Calculated properties

Within ωB97M-V//ωB97X-D3(BJ), the unimolecular decomposition Co(SiH3)(CO)4⁻ → SiH3 + Co(CO)4⁻ in vacuum (remark: not checked against measurements; the double hybrid and the other functionals disagree) is found to have a dissociation energy at 0 K of 0.82 eV.

the gas-phase dissociation TiF4(AsH3)⁺ (in loosely held pieces) → TiF3(AsH3)⁺ + F was studied in ωB97M-V//ωB97X-D3(BJ) (remark: not checked against measurements), where its dissociation energy at 0 K equals 3.38 eV.

Within ωB97M-V//ωB97X-D3(BJ), the unimolecular decomposition HfI4⁻ → I + HfI3⁻ in vacuum (remark: not checked against measurements; a ground state's spin is unsure; spin-contaminated) is found to have a dissociation energy at 0 K of 3.80 eV.

the gas-phase dissociation TeMe(NCO)⁺ → Te(NCO) + CH3⁺ was studied in ωB97M-V//ωB97X-D3(BJ) (remark: not checked against measurements), where its dissociation energy at 0 K equals 3.78 eV.